{"formula": "Al₂VO₄", "sg": "Imma", "xc": "r²SCAN", "shear modulus [GPa]": 85, "Young's modulus [GPa]": 224}